compound; space group; system; theory; remark; result
IrMoO₅; Amm2, #38; vanadium on the molybdenum site, 1-in-4 replacement; DFT (r2SCAN); -; "lattice parameter a 3.722 angstrom; cell parameter along the b axis 3.884 angstrom; lattice constant c 12.32 angstrom; mean dopant–neighbour distance over the 6 closest atoms 1.907 angstrom; relative change in volume per atom -1.636 %"
hexagonal Na3P; P63/mmc; neutral P vacancy, 24-atom cell, P-rich; DFT (PBEsol); -; defect formation energy 2.47 eV
MgAlGaTe₄; C2, #5; -; DFT (PBEsol); -; electron effective mass m* 0.45 mₑ
NbAu₂; I4/mmm, #139; tungsten on the niobium site, 1-in-9 replacement; r2SCAN+D3(BJ)-ATM; -; ΔE_sub 1.33 eV
MgZr₃N; Cmcm, #63; molybdenum on the zirconium site (15-fold site), 1-in-18 replacement; DFT (r2SCAN); -; "lattice parameter a 3.306 angstrom; cell parameter along the b axis 12.23 angstrom; lattice constant c 9.120 angstrom; mean dopant–neighbour distance over the 2 closest atoms 2.249 angstrom; relative change in volume per atom -1.297 %"
V₂Pd₂AgAu; C2, #5; -; DFT (PBEsol); doubtful; "ρ 11.73 g/cc; mean nearest-neighbour (NN) spacing 2.697 angstrom; average distance between Au and its 12 nearest neighbours 2.748 angstrom; average distance between Ag and its 12 nearest neighbours 2.750 angstrom"
(010)-oriented ordered InAs₀.₂₅Sb₀.₇₅ surface; C2/m, #12; film thickness 4.2 Å; DFT (PBEsol); -; theoretical band gap E_g 0.00 eV
TiVO₄; Pmc2₁, #26; -; SevenNet-0 (machine-learned potential); without LO-TO splitting; highest phonon wavenumber at q = 0 (without LO–TO splitting) 915 1/cm
Ca2Ir2Ni; Immm; -; DFT (r2SCAN); -; E_f -0.41 eV/atom
MoIr₇; Fm-3m, #225; neutral molybdenum-on-iridium antisite (next to 12 Ir), supercell size: 32 atoms; DFT (r2SCAN); -; density of states N(E) averaged over approximately E_F ± 0.4 eV 0.779 states/eV per atom
ordered Sn₀.₇₅Ge₀.₂₅S₀.₂₅Se₁.₇₅; Cm, #8; 2D slab, number of layers: 1; HSE06+D3; -; energy of cleavage 0.22 J m-2
AgZnGa; I4mm; -; PET-OMAD-S (machine-learned potential); -; "elastic tensor component C11 73.81 GPa; elastic tensor component C12 85.33 GPa; elastic tensor component C13 72.84 GPa; elastic tensor component C33 166.5 GPa; elastic tensor component C44 34.99 GPa"
(001)-oriented Ti₅Ni₆Al surface; Immm, #71; film thickness 12.0 Å; DFT (PBEsol); -; theoretical band gap E_g 0.00 eV
RhNi₂Pt₂; C2/m, #12; -; DFT (PBEsol); doubtful: the average over energy may be far from the value at the Fermi level itself, and can even change the other way; density of states N(E) averaged over approximately E_F ± 0.4 eV 1.582 states/eV per atom
Mn₂Cr₃AlSe₈; R-3m, #166; arsenic on the selenium site (next to 3 Cr and 1 Mn), 1-in-16 replacement; vdW-DF-cx; -; "total spin moment per cell 37 μ_B; max. atomic spin moment m_s 4.445 μ_B"
Ga₄Al₂N₃As₂P; R3, #146; -; SevenNet-l3i5 (machine-learned potential); -; volume 16.3 Å^3/atom